First-principles data

With PBE, we obtain for YScInN₃ (space group #107) a hole mass (harmonic mean over directions) of 0.379 m_e, a shear modulus (Hill average) of 103.3 GPa, a Young's modulus (Hill average) of 257.1 GPa, an elastic constant C11 of 330.8 GPa and an elastic constant C12 of 66.55 GPa.

With PBE, we obtain for Pb₂SnS₂Te (space group #156) (remark: doubtful: the gap is so narrow that the bands may be inverted) a hole mass (harmonic mean over directions) of 0.119 m_e.

Calculations on WMo₂S₃Se₃ (space group #8) with GLLB-SC yield a hole mass (harmonic mean over directions) of 0.791 m_e.

Calculations on a two-dimensional crystal of 2H-CdI₂ (2-layer) with LDA yield a hole mass (harmonic mean over directions) of 0.565 m_e.

With PBEsol, we obtain for CdZnSnO₄ (space group #74) (remark: doubtful: the gap is so narrow that the bands may be inverted) a hole mass (harmonic mean over directions) of 1.595 m_e.

With PBE, we obtain for Sn2SiGeO8 (space group Immm) a hole mass (harmonic mean over directions) of 1.546 m_e, a highest zone-centre vibration of the computed cell of 756.3 cm⁻¹ and an energy of mixing from SnGeO4 and SnSiO4 in the Cmmm structure of 3.829 meV/atom.

Calculations on In₃AlGa₂P₃As₃ (space group #157) with r2SCAN yield a hole mass (harmonic mean over directions) of 0.187 m_e, a shear modulus (Hill average) of 37.87 GPa, a Young's modulus (Hill average) of 96.02 GPa, a highest zone-centre vibration of the computed cell of 361.6 cm⁻¹, a Poisson's ratio (Hill average) of 0.268 and a Vickers hardness (empirical estimate) of 5.719 GPa.

Calculations on Al₃Ga₃PN₅ (space group #1) with PBEsol (remark: doubtful) yield a hole mass (harmonic mean over directions) of 0.754 m_e.

With PBEsol, we obtain for Al3InP2As2 (space group Fmm2) a hole mass (harmonic mean over directions) of 0.241 m_e and an energy of mixing from In2PAs and Al2PAs in the P-4m2 structure of 2.539 meV/atom.

Calculations on LaYI₆ (space group #146) with LDA yield a hole mass (harmonic mean over directions) of 0.615 m_e, an energy of mixing from YI3 and LaI3 in the R-3 structure of 1.057 meV/atom, a shear modulus (Hill average) of 5.91 GPa, a Young's modulus (Hill average) of 15.13 GPa, a highest zone-centre vibration of the computed cell of 181.6 cm⁻¹ and a Poisson's ratio (Hill average) of 0.279.

Calculations on LiBaF₃ (space group #221) with PBE (remark: doubtful) yield a hole mass (harmonic mean over directions) of 1.872 m_e.

With PBEsol, we obtain for ordered In₀.₄Al₀.₆As (space group #5) a hole mass (harmonic mean over directions) of 0.154 m_e.

Calculations on InGaAlN₃ (space group #8) with PBE (remark: doubtful) yield a hole mass (harmonic mean over directions) of 0.404 m_e.

Calculations on Hg2GeO4 (space group Fddd) with PBE+D3 (remark: doubtful) yield a hole mass (harmonic mean over directions) of 1.930 m_e.

Calculations on BaZnOSe (space group #6) with PBE yield a hole mass (harmonic mean over directions) of 0.634 m_e.

With PBEsol+D3, we obtain for ordered BeTe₀.₅Se₀.₅ (space group #115) a hole mass (harmonic mean over directions) of 0.295 m_e.

Calculations on BaPbF₂ClI (space group #6) with PBE+D3(BJ) (remark: doubtful) yield a hole mass (harmonic mean over directions) of 1.232 m_e.

Calculations on InAlS₃ (space group #155) with WC yield a hole mass (harmonic mean over directions) of 0.655 m_e.

With PBEsol, we obtain for tetragonal SrHfO₃ a hole mass (harmonic mean over directions) of 2.250 m_e and a highest zone-centre vibration of the computed cell of 827.5 cm⁻¹.

With RPBE, we obtain for ordered CdTe₀.₂₅Se₀.₅S₀.₂₅ (space group #111) a hole mass (harmonic mean over directions) of 0.209 m_e.

Calculations on ordered Sn₂.₅Ge₀.₅N₄ (space group #6) with PBEsol (remark: doubtful: the gap is so narrow that the bands may be inverted) yield a hole mass (harmonic mean over directions) of 2.141 m_e.

Calculations on monoclinic KH₂N (space group #11) with PBE (remark: doubtful) yield a hole mass (harmonic mean over directions) of 1.398 m_e.

Calculations on Al5AsSb4 (space group R3m) with PBEsol yield a hole mass (harmonic mean over directions) of 0.182 m_e.

With r²SCAN+rVV10, we obtain for ordered W₀.₅Mo₀.₅O₃ (space group #31) a hole mass (harmonic mean over directions) of 1.748 m_e.

Calculations on Sn₃Hf₃S₆TeSe₅ (space group #157) with PBE+D3(BJ) (remark: doubtful: the gap is so narrow that the bands may be inverted) yield a hole mass (harmonic mean over directions) of 0.292 m_e.

Calculations on ordered Sc₀.₈In₀.₂N (space group #139) with r2SCAN yield a hole mass (harmonic mean over directions) of 0.386 m_e.

Calculations on trigonal Se (space group P3221) with r²SCAN+D3(BJ) (remark: doubtful: it relaxed to a cell whose proportions differ from the given one's by over 8%) yield a hole mass (harmonic mean over directions) of 0.388 m_e. Experiment gives it a hole mass of 1.4 m_e (trigonal, density-of-states).

Calculations on Cd₄MgZnSe₂Te₄ (space group #156) with AM05 yield a hole mass (harmonic mean over directions) of 0.218 m_e.

With revTPSS, we obtain for TiSnGe₄O₁₂ (space group #5) a hole mass (harmonic mean over directions) of 2.394 m_e and an energy of mixing from TiGe2O6 and SnGe2O6 in the C2/c structure of -2.007 meV/atom.

With r2SCAN, we obtain for ordered Si₀.₂₅Ge₀.₇₅O₂ (space group #5) a hole mass (harmonic mean over directions) of 2.711 m_e and an energy of mixing from SiO2 and GeO2 in the P41212 structure of 6.107 meV/atom.

Calculations on SnSSe (space group P2/m) with PBE+D3(BJ) (remark: doubtful) yield a hole mass (harmonic mean over directions) of 1.257 m_e.

Calculations on Cu₃TaTe₃Se (space group #160) with PBEsol yield a hole mass (harmonic mean over directions) of 0.365 m_e, a shear modulus (Hill average) of 24.16 GPa, a Young's modulus (Hill average) of 59.83 GPa, a highest zone-centre vibration of the computed cell of 266.8 cm⁻¹ and an energy of mixing from Cu3TaTe4 and Cu3TaSe4 in the P-43m structure of 1.518 meV/atom.